Calculations on substitutional Ti on the Al site (Ti_{Al}) in ordered In0.5Al0.5P [P-4m2] with HSE yield a minimum Ti–P interatomic distance in charge state +1 of 2.40 Å, an off-center displacement of Ti (charge state +1) of 0.01 Å, a minimum Ti–P interatomic distance in charge state 0 of 2.46 Å, an off-center displacement of Ti (charge state 0) of 0.00 Å, a minimum Ti–P interatomic distance in charge state -1 of 2.49 Å and an off-center displacement of Ti (charge state -1) of 0.01 Å.